| Crystal | Symmetry | System | Method | Remark | Donor level (+/0) above E_v [eV] | Donor level (+/0) below E_c [eV] |
|---|---|---|---|---|---|---|
| cadmium diarsenide (CdAs2) | I4122 | H interstitial defect (H_i) | r2SCAN+rVV10 with HSE06 band edges | - | 0.92 | 0.01 |
| Cd3BeSe4 | P-43m | Er atom occupying a Cd lattice site (Er_Cd) | DFT-HSE06 | 4f levels left out | 2.10 | 0.02 |